Q: What does r²SCAN give for AuPd3Am2Si4 (P-4m2)?
A: The volume is 17.8 Å³/atom.

Task: estimate the r²SCAN result for Ni6AuZn2 (C2/m) (remark: metallic, and in good metals electrons carry most of the heat).
Answer: bulk over shear modulus 2.77, longitudinal sound speed 5.03 km/s, transverse sound speed 2.48 km/s, mean sound speed 2.79 km/s, Debye temperature 365 K and minimum lattice thermal conductivity 1.1 W/(m K)

Task: estimate the r²SCAN result for AgYO3 (Pbcm).
Answer: distance to the next valence band 0.00 eV

Q: What does r²SCAN give for Sn4Ba (Cmcm)?
A: The shear modulus is 19.5 GPa, the Young's modulus is 50.7 GPa, the Poisson ratio is 0.30, the density is 6.63 g/cm³, the hydrostatic bulk modulus is 41.8 GPa and the universal anisotropy index is 0.49.

Task: estimate the r2SCAN+rVV10 result for AuYSrSe3 (C2/m).
Answer: nearest neighbours (Au–Se) 2.58 Å, nearest neighbours (Y–Se) 2.85 Å and nearest neighbours (Sr–Se) 3.06 Å

Task: estimate the r2SCAN+U shifted to the HSE06 gap result for UHgTlBr6 (P-31c).
Answer: refractive index at long wavelengths 2.16, electronic permittivity 4.68, refractive index at 589 nm 1.69, birefringence at long wavelengths 0.053, birefringence at 589 nm 0.145 and onset of direct absorption at 1 per μm 1.33 eV

Task: estimate the r2SCAN+rVV10 result for UAgNa2Se4 (P2/m).
Answer: mean Bader basin volume (Na) 9.4 Å³, mean Bader basin volume (Ag) 19.1 Å³, mean Bader basin volume (U) 20.0 Å³ and mean Bader basin volume (Se) 33.8 Å³

Task: estimate the r2SCAN+rVV10 result for CdAmCsPo3 (Cmcm).
Answer: magnetic moment 0.00 μB/atom

Task: estimate the r²SCAN result for Cu2Nb (P6/mmm).
Answer: mean Bader charge (Nb) 0.90 e and mean Bader charge (Cu) -0.45 e

Task: estimate the r²SCAN result for In3BiSr2O8 (R3m).
Answer: shear modulus 28.2 GPa, Young's modulus 77.2 GPa, Poisson ratio 0.37, density 6.35 g/cm³, hydrostatic bulk modulus 97.6 GPa and universal anisotropy index 0.83

Q: What does r²SCAN give for In9Mg2Ca (P4/mmm)?
A: The colour CIELAB (L*) is 94, the colour CIELAB (a*) is 0.00, the colour CIELAB (b*) is 2 and the colour CIELAB (C*) is 2.

Task: estimate the r²SCAN result for ordered Ti3Ga0.25Al0.75 (Pmmm).
Answer: states at the Fermi level 0.99 per eV per atom

Task: estimate the r2SCAN+rVV10 shifted to the HSE06 gap result for AlCsBr4 (Pnma).
Answer: refractive index at long wavelengths 1.71, electronic permittivity 2.92, refractive index at 589 nm 1.74, birefringence at long wavelengths 0.011, birefringence at 589 nm 0.012 and Abbe number 38

Q: What does r2SCAN+rVV10 give for BiSrSb (Cmcm)?
A: The reflectance (450 nm) is 45 %, the reflectance (550 nm) is 52 %, the reflectance (633 nm) is 60 % and the reflectance (650 nm) is 61 %.

Task: estimate the r²SCAN result for LaIn2Sn (P4/mmm).
Answer: states at the Fermi level per eV per atom of its element (La 5d) 0.50, states at the Fermi level per eV per atom of its element (La 4f) 0.15, states at the Fermi level per eV per atom of its element (In 5s) 0.093, states at the Fermi level per eV per atom of its element (In 5p) 0.34, states at the Fermi level per eV per atom of its element (Sn 5s) 0.073 and states at the Fermi level per eV per atom of its element (Sn 5p) 0.32

Task: estimate the r2SCAN+rVV10 shifted to the HSE06 gap result for UBaK2Te4 (P2/m).
Answer: refractive index at 589 nm (at 33° from c) 2.36, refractive index at 589 nm (at 15° from a) 2.67 and refractive index at 589 nm (along b) 2.69